binary-encounter-Bethe (BEB) theory on Hartree-Fock orbitals with an ωB97M-V threshold run on gaseous GeCl(NMe2), name: chloro(dimethylamido)germanium (remark: not checked against measurements) finished: ionization rate constant K_iz for Maxwellian electrons at T_e = 2 eV = 5e-16 m³/s, ionization rate constant K_iz for Maxwellian electrons at T_e = 3 eV = 3.6e-15 m³/s, ionization rate constant K_iz for Maxwellian electrons at T_e = 5 eV = 2.1e-14 m³/s, ionization rate constant K_iz for Maxwellian electrons at T_e = 10 eV = 1e-13 m³/s
rev-vdW-DF2 run on bare Co(0001) surface, ordered monolayer of the carboxylic acid C9H18O2 (R-COOH → RCOO* + ½ H2, R = octyl), 5.44 molecules per nm², 2 per cell (remark: not checked against measurements; uncertain by about 0.2 μB) finished: FM slab spin moment difference, coated minus uncoated = -0.1 μB per molecule
PBEsol run on Pt2Al3 intermetallic (P-3m1) (remark: not checked against measurements) finished: Schottky formation energy per f.u. (isolated vacancies) = 8.52 eV, formation energy of a well-separated antisite pair = 4.24 eV, E_FP(Pt) for a non-interacting vacancy and interstitial = 2.73 eV, E_FP(Al) for a non-interacting vacancy and interstitial = 3.04 eV
HSE06-D3(BJ)//r2SCAN+rVV10 run on otherwise H-covered Si(001)-2×1, reaction SiH3Cl(g) → SiH3* + Cl* (dissociative adsorption; SiH3 goes to the Ge atom and Cl to the Si atom) at neighbouring atoms of two dimers in one row (bare Si and bare Ge), 2.36 nm² cell (remark: r2SCAN+rVV10 missed its lab check on barriers) finished: energy barrier measured from the adsorbed state = 0.30 eV, saddle-point energy relative to the separated reactants = -0.36 eV, reverse activation barrier E_a(rev) = 2.20 eV, energetic span δE, max(E_j − E_i) with state j after state i = 0.30 eV
r2SCAN with HSE06 band edges run on α-Al2O3, palladium interstitial defect (Pd_i), in the growth that favours it most, with chemical potentials relative to the elements of 0 eV for Pd (remark: a lower state may be missing; not checked against measurements) finished: defect formation energy at the valence band maximum (q = +1) = 5.44 eV, defect formation energy at the valence band maximum (q = 0) = 9.70 eV, defect formation energy at the valence band maximum (q = -1) = 16.94 eV, defect formation energy at the valence band maximum (q = -2) = 23.71 eV, defect formation energy E^f for a mid-gap Fermi level = 9.49 eV
unimolecular rate theory on ωB97M(2)//PBE0-D3(BJ) run on gaseous MoO2I2, 10 Pa in 100 Pa of N2 (remark: the same calculation in ωB97M-V missed its lab check on main-group rates) finished: log10 of an upper bound on the summed rates of all one-step unimolecular decomposition channels in s⁻¹ at 100 °C = -24.2, log10 of an upper bound on the summed rates of all one-step unimolecular decomposition channels in s⁻¹ at 200 °C = -16.1, log10 of an upper bound on the summed rates of all one-step unimolecular decomposition channels in s⁻¹ at 300 °C = -11.0, log10 of an upper bound on the summed rates of all one-step unimolecular decomposition channels in s⁻¹ at 400 °C = -7.5, minimum possible temperature for the overall single-step unimolecular decomposition rate to reach 0.01 s⁻¹ = 670 °C
HSE06 run on O vacancy with added N near the amorphous HfO2/amorphous In3GaZn2O8 interface, 6.4 Å into the amorphous In3GaZn2O8 from interface 1 (remark: one site in one model; a lower structure may be missing; includes a wider rearrangement of the stack; not checked against measurements) finished: passivation energy with respect to molecular N2 for E_F at midgap of amorphous In3GaZn2O8 (exothermic < 0) = 3.25 eV, passivation reaction energy with NH3 as source and 3/2 H2 as by-product, E_F at mid-gap of amorphous In3GaZn2O8 (negative if exothermic) = 4.37 eV
HSE06 run on m-HfO2, mercury substituting for hafnium (Hg_Hf), in its lowest form at each charge (remark: not checked against measurements) finished: relaxation volume at charge -2, Fermi level at the top of the valence band = 10.4 Å3, relaxation volume ΔV_rel of the -2 charge state, Fermi energy at the conduction band edge = 10.3 Å3, dΔE_f/dε for (001) in-plane biaxial strain (positive in tension), q = -2, ε_F = 0 at the VBM = -249 meV/%, rate of change of formation energy with axial tensile strain, stress applied along [100] only, charge -2, electron chemical potential at the valence band maximum = -127 meV/%
transition-state theory on rev-vdW-DF2//r2SCAN+rVV10 run on clean Cu(111) surface, bis(cyclopentadienyl)ruthenium adsorbed on a full inhibitor layer of pyridine (bound by pyridine → C5H4N* + ½ H2; 4.7 per nm²), less one molecule per cell,, 1.48 nm² cell (remark: not checked against measurements; with estimated vibrations) finished: Arrhenius E_a for molecular desorption at 250 °C = 0.41 eV, log10 of the rate coefficient for molecular desorption in s⁻¹ at 150 °C = 11.3, log10 of the rate coefficient for molecular desorption in s⁻¹ at 250 °C = 12.3, log10 of the rate coefficient for molecular desorption in s⁻¹ at 350 °C = 12.9
r2SCAN run on InGaZnO4 with an amorphous structure, In atom (neighbours O at 2.06, 2.06, 2.11 and 2.14 Å; nearest metal Ga at 3.02 Å; 2.18 Å from the defect) at an O vacancy (charge +1; the missing O was bonded to 3 In; nearest metals In at 1.9 Å, In at 2.0 Å, In at 2.2 Å, Zn at 3.1 Å and In at 3.2 Å) (remark: a learned potential made the glass; it may ionize in a larger cell; this form is never the stable one in HSE06) finished: spin-up minus spin-down s-electron count in the atomic PAW sphere = 0.008 electrons, p-electron spin moment of the atom within its PAW sphere = 0.004 electrons, d-orbital spin population in the atom's PAW sphere = 0.003 electrons
r2SCAN-D4//ωB97X-D3(BJ) run on encounter complex of Zn(C2H5)2 and (CH3)2NNH2 in the gas-phase protolysis yielding Zn(CH3N(CH3)NH)(C2H5) and C2H6, singlet (remark: not checked against measurements) finished: enthalpy at 298 K with respect to the infinitely separated reactants = -46.6 kJ mol⁻¹
transition-state theory on HSE06-D3(BJ)//r2SCAN+rVV10 run on clean Ge(001)-2×1, strained by −1.5% in its plane, reaction BH3(g) → BH2* + H* (dissociative adsorption) at the two atoms of one dimer (bare Ge and bare Ge), 2.48 nm² cell (remark: r2SCAN+rVV10 missed its lab check on barriers) finished: lg(k/s⁻¹), adsorbed state → TS, at 300 °C = 12.0, lg(k/s⁻¹), adsorbed state → TS, at 400 °C = 12.2
HSE06 run on Hf-substitutional W in freestanding ML 1T-HfS2 (remark: such sites, shapes and spins missed their lab check) finished: total spin moment, charge state +2 = 0.0 μB, separation between the W atom and its closest neighbour, S, for q = +2 = 2.27 Å, atomic charge of W by Bader partitioning, total charge +2 = 2.03 e, total spin moment, charge state +1 = 1 μB, total spin moment, charge state 0 = 2 μB, separation between the W atom and its closest neighbour, S, for q = 0 = 2.46 Å
r2SCAN on r2SCAN+rVV10 geometries run on amorphous-phase Y2O3, reaction Y-O + H2O → Y-OH + H-O of one molecule with one Y-O bond, at one 3.91 Å bond picked for a low transition state, with the attacked Y bonded to 5 O, and the leaving O to 3 Y at angles of 81°, 89° and 136° to the bond (remark: the same calculation in r2SCAN+rVV10 missed its lab check on reaction energies; a learned potential made the glass; other bonds change too; the search is unsure in glasses with a metal; the molecule falls apart with no barrier; the attacked bond doesn't fully break; counted from a lower form of the glass) finished: ΔE_rxn (vs. free molecule + empty glass, negative = favourable) = -1.00 eV
LAK on r2SCAN geometries run on amorphous indium-gallium oxide (1:1 In:Ga), O atom (bonded to 1 In and 2 Ga; 3.67 Å from the defect) at an O vacancy holding one H (charge -1; as H on metal; the missing O was bonded to 3 In; nearest metals In at 1.6 Å, In at 2.1 Å, Ga at 3.1 Å, In at 3.5 Å and In at 3.6 Å) (remark: such values missed their lab check; a learned potential made the glass; it may ionize in a larger cell; metals trap two of the electrons, and in HSE06 such forms are almost never as stable as charge +1; the sign means little, as η is near 1) finished: ¹⁷O QCC (C_Q) = -4.00 MHz
r2SCAN+rVV10 run on a shorted capacitor of tetragonal (P4mm) BaTiO3 (001) between Ag(001) electrodes, 16 cation planes thick, ending in TiO2 below and BaO above, fcc Ag strained to fit the film, abrupt single-domain model, polarized toward the top interface, reached by spontaneous reversal from the opposite polarity, planes counted from the interface that the polarization points away from (remark: not checked against measurements) finished: polar cation–anion offset (out of plane, cation plane no. 1) = 0.17 Å, polar cation–anion offset (out of plane, cation plane no. 2) = 0.09 Å, polar cation–anion offset (out of plane, cation plane no. 3) = 0.16 Å, polar cation–anion offset (out of plane, cation plane no. 4) = 0.13 Å, polar cation–anion offset (out of plane, cation plane no. 5) = 0.14 Å, polar cation–anion offset (out of plane, cation plane no. 6) = 0.13 Å
PBE0-D3(BJ)/SMD//B3LYP-D4 run on Ge-Si bond breaking by HF(aq) in SiGe modeled as a Ge(OH)3-SiH3 cluster, 3 further explicit waters, etchant at 1 mol/L, associative path (remark: this method missed its lab check) finished: reactant-complex free energy at 25 °C, referenced to the free reactants = 21.0 kJ mol⁻¹, Gibbs energy change from the separated reactants to the first intermediate (adduct) at 25 °C = 42.7 kJ mol⁻¹, ΔG of the second intermediate vs. separated reactants (bond broken, new group bound to the center, 25 °C) = 163.5 kJ mol⁻¹, ΔG(separated reactants → product complex) at 25 °C = 11.4 kJ mol⁻¹
harmonic transition-state theory on optB88-vdW//rev-vdW-DF2 run on splitting of surface-bound Si2H6 into 2 surface-bound SiH3 fragments on the (110) face of molybdenum already carrying 4.5 N(CH3)2 per square nanometer, 1.12 nm² cell (remark: the same calculation in rev-vdW-DF2 missed its lab check on clean surfaces' barriers; it may split as it lands; only an estimate, as no saddle converged) finished: log10 of the rate constant of the forward reaction in s⁻¹ at 200 °C = -0.8, log10 of the rate constant of the forward reaction in s⁻¹ at 300 °C = 1.0, log10 of the rate constant of the forward reaction in s⁻¹ at 400 °C = 2.3
PBEsol + defect scattering theory run on MoSi2 (I4/mmm), Ar on Si's site (remark: not checked against measurements; only the initial slope, as a whole at.% may add far less; may not be converged with the cell's size) finished: direction-averaged residual resistivity per atomic percent in the dilute limit = 181 μΩ cm per at.%
HSE06 run on C (Fd-3m), Ge migration by the interstitial mechanism, path: the lowest for long-range travel, charge +2 (remark: a rival form or path lies close; the same calculation in r2SCAN missed its lab check) finished: pressure derivative of the migration barrier, dE_m/dP = -0.7 Å3, strain derivative of the migration barrier for biaxial strain in the (001) plane (tensile positive), minimum over orientations = 15 meV/%, maximum ∂E_m/∂ε_biax over orientations, (001) plane, tensile strain positive = 64 meV/%, min. dE_m/dε over orientations (uniaxial stress ∥ [110], tensile ε > 0) = -346 meV/%, max. dE_m/dε over orientations (uniaxial stress ∥ [110], tensile ε > 0) = 368 meV/%
PBE0-D3(BJ) on r2SCAN+rVV10 geometries run on hydrogenated amorphous silicon carbide (SiC:H) with 42% H (modelled as Si40C44H60), reaction Si-Si + H2O → Si-OH + H-Si of one molecule with one Si-Si bond, at one 2.49 Å bond picked for a low product, with the attacked Si bonded to 1 H, 2 C and 1 Si, and the leaving Si to 3 C and 1 Si at angles of 98°, 107° and 135° to the bond (remark: the same calculation in r2SCAN+rVV10 missed its lab check on reaction energies; the glass is a bond-switching model) finished: ΔE_rxn (vs. free molecule + empty glass, negative = favourable) = -1.42 eV
r2SCAN-D4//ωB97X-D3(BJ) run on gaseous CHFBr, name: bromofluoromethyl radical finished: first adiabatic ionization energy = 8.40 eV
r2SCAN run on V_O–2F complex near the interface of a-HfO2 on a-InGaZn4O7, 0.2 Å into the amorphous HfO2 from interface 1 (remark: one site in one model; not checked against measurements) finished: total binding energy with respect to 2 isolated F atoms (positive = stable), with the charge state held at 0 = 11.94 eV
r2SCAN on r2SCAN+rVV10 geometries run on amorphous SiO2 with one OH group to six Si (modelled as Si36O75H6), one triplet O2 molecule, at one cell's bottleneck, centred 2.37 Å from the nearest atom of the undisturbed glass, closest contact O to O 2.64 Å (remark: not checked against measurements; the glass is a bond-switching model; the search can miss sites where the gas takes an electron or reacts) finished: permeation barrier (highest point on the lowest-barrier path through the glass, relative to the free gas) = 0.34 eV, E_TS − E_min for diffusion (TS: highest point of the easiest path through the glass, min: lowest-energy site) = 0.46 eV